Calculated properties

formula	space group	theory	G_VRH [GPa]	VRH-averaged elastic modulus E [GPa]	single-crystal elastic constant C11 [GPa]	single-crystal elastic constant C12 [GPa]	single-crystal elastic constant C13 [GPa]	single-crystal elastic constant C33 [GPa]
Ir5Pt3	I-4m2	MACE-MPA-0 (machine-learned potential)	147.4	387.6	509.3	268.5	267.0	508.0